* LiBaAlBi2 [#119]: r²SCAN+rVV10 quadrupole coupling size (Ba) 2.66 MHz, highest NQR line (Ba) 1.33 MHz, field gradient Vzz (Al) 0.39 ×10²¹ V/m², field gradient's asymmetry (Al) 0.00, quadrupole coupling size (Al) 1.37 MHz, highest NQR line (Al) 0.411 MHz
* KRu(PO4)2 [#2]: r2SCAN meta-GGA quadrupole coupling size (Ru) 29.5 MHz, highest NQR line (Ru) 8.39 MHz, field gradient Vzz (P) -5.15 ×10²¹ V/m², field gradient's asymmetry (P) 0.18
* PrBiCu2O2S2 [#99]: r2SCAN meta-GGA quadrupole coupling size (Cu) 12.1 MHz, highest NQR line (Cu) 6.16 MHz, field gradient Vzz (O) -5.30 ×10²¹ V/m², field gradient's asymmetry (O) 0.80, quadrupole coupling size (O) 3.28 MHz, highest NQR line (O) 0.897 MHz
* LaPtZn2 [#63]: r2SCAN meta-GGA quadrupole coupling size (Zn) 5.03 MHz, highest NQR line (Zn) 1.33 MHz
* RaAl(BO3)F2 [#190]: r2SCAN meta-GGA quadrupole coupling size (O) 4.15 MHz, highest NQR line (O) 1.22 MHz, field gradient Vzz (F) 4.88 ×10²¹ V/m², field gradient's asymmetry (F) 0.00
* InVO(PO4) [P-1]: r²SCAN+U quadrupole coupling size (V) 10.4 MHz, highest NQR line (V) 2.24 MHz, field gradient Vzz (P) -0.46 ×10²¹ V/m², field gradient's asymmetry (P) 0.90
* BaLaCu2As2 [#164]: r2SCAN meta-GGA quadrupole coupling size (La) 3.23 MHz, highest NQR line (La) 0.693 MHz, field gradient Vzz (Cu) 6.79 ×10²¹ V/m², field gradient's asymmetry (Cu) 0.00, quadrupole coupling size (Cu) 36.1 MHz, highest NQR line (Cu) 18.1 MHz
* Sr2Rh3CuBi4 [#115]: r²SCAN+rVV10 quadrupole coupling size (Cu) 2.69 MHz, highest NQR line (Cu) 1.34 MHz
* NaMnInF6 [#102]: r²SCAN+U quadrupole coupling size (Mn) 16.7 MHz, highest NQR line (Mn) 4.97 MHz, field gradient Vzz (In) 4.37 ×10²¹ V/m², field gradient's asymmetry (In) 0.78, quadrupole coupling size (In) 81.6 MHz, highest NQR line (In) 12.9 MHz
* LaCrUO6 [#163]: r²SCAN+U quadrupole coupling size (Cr) 1.58 MHz, highest NQR line (Cr) 0.790 MHz, field gradient Vzz (O) 2.99 ×10²¹ V/m², field gradient's asymmetry (O) 0.75, quadrupole coupling size (O) 1.85 MHz, highest NQR line (O) 0.510 MHz
* TaPd4Pt4 [#139]: r2SCAN meta-GGA quadrupole coupling size (Pd) 64.1 MHz, highest NQR line (Pd) 18.6 MHz
* LiSr3FeO6 [#167]: r²SCAN+U quadrupole coupling size (O) 6.46 MHz, highest NQR line (O) 1.94 MHz
* Cs2LiInSb2 [Ibam]: r²SCAN+rVV10 quadrupole coupling size (Li) 0.067 MHz, highest NQR line (Li) 0.038 MHz, field gradient Vzz (In) 2.23 ×10²¹ V/m², field gradient's asymmetry (In) 0.28, quadrupole coupling size (In) 41.7 MHz, highest NQR line (In) 6.90 MHz
* ZrPdPt4 [Cmcm]: r2SCAN meta-GGA quadrupole coupling size (Pd) 84.2 MHz, highest NQR line (Pd) 25.3 MHz
* usovite-type Ba2CaCuV2F14: r²SCAN+U quadrupole coupling size (Ca) 2.31 MHz, highest NQR line (Ca) 0.464 MHz, field gradient Vzz (Cu) -17.3 ×10²¹ V/m², field gradient's asymmetry (Cu) 0.12, quadrupole coupling size (Cu) 92.1 MHz, highest NQR line (Cu) 46.1 MHz
* CsSF5 [#11]: r2SCAN meta-GGA quadrupole coupling size (S) 23.1 MHz, highest NQR line (S) 11.6 MHz
* NH4NiPO4·H2O [Pmn21]: r²SCAN+U+rVV10 quadrupole coupling size (Ni) 3.03 MHz, highest NQR line (Ni) 1.53 MHz, field gradient Vzz (P) -1.57 ×10²¹ V/m², field gradient's asymmetry (P) 0.91
* Cs2KPtO2 [Pnnm]: r²SCAN+rVV10 quadrupole coupling size (K) 9.26 MHz, highest NQR line (K) 4.76 MHz, field gradient Vzz (O) -7.14 ×10²¹ V/m², field gradient's asymmetry (O) 0.23, quadrupole coupling size (O) 4.42 MHz, highest NQR line (O) 1.31 MHz
* CsSrH2F [#123]: r2SCAN meta-GGA quadrupole coupling size (Sr) 26.2 MHz, highest NQR line (Sr) 4.37 MHz, field gradient Vzz (H) 0.35 ×10²¹ V/m², field gradient's asymmetry (H) 0.01, quadrupole coupling size (H) 0.024 MHz, highest NQR line (H) 0.018 MHz
* TaFeNiRu [Pmmm]: r2SCAN meta-GGA quadrupole coupling size (Ru) 62.2 MHz, highest NQR line (Ru) 18.5 MHz
* V6CrGe [#38]: r2SCAN meta-GGA quadrupole coupling size (Ge) 11.2 MHz, highest NQR line (Ge) 1.84 MHz
* Ni9InSb2 [P4/mmm]: r2SCAN meta-GGA quadrupole coupling size (Sb) 2.24 MHz, highest NQR line (Sb) 0.672 MHz
* MgZn2TeO6 [#15]: r2SCAN meta-GGA quadrupole coupling size (Zn) 8.29 MHz, highest NQR line (Zn) 2.24 MHz, field gradient Vzz (Te) -7.26 ×10²¹ V/m², field gradient's asymmetry (Te) 0.14
* La3FeGa3Ge2 [#189]: r2SCAN meta-GGA quadrupole coupling size (Ge) 64.0 MHz, highest NQR line (Ge) 10.7 MHz